{"formula": "non-crystalline InGaZnO4 formed by cooling at 270 kelvin per picosecond", "case": "O atom (bonded to 2 In and 2 Ga; 3.97 Å from the defect) at an O vacancy (charge +2; the missing O was bonded to 3 In; nearest metals In at 2.3 Å, In at 2.5 Å, In at 2.7 Å, In at 3.2 Å and Ga at 3.5 Å)", "xc": "HSE06 on r2SCAN geometries", "remark": "such values missed their lab check; a learned potential made the glass", "quadrupole coupling C_Q of ¹⁷O [MHz]": -3.30}